| Formula | Space group | System | Functional | Result |
|---|---|---|---|---|
| Pb3SnI8 | P2/m, no. 10 | - | r2SCAN+D3(BJ) | electron band mass 0.36 m0 |
| ZrSi2-type HfGe2 | - | neutral germanium monovacancy (V_Ge) (8-fold site), 30-atom cell, Hf-rich | PET-OMat-S (machine-learned potential) | formation energy E_f 0.26 eV |
| NaBiSO | I41md, no. 109 | - | MACE-MPA-0 (machine-learned potential) | formation energy from the elements -1.00 eV/atom |
| Hf3Se5Te | Cm, no. 8 | 2D slab, 2 layers | PBE+D3(BJ) | cleavage energy 0.44 J/m2 |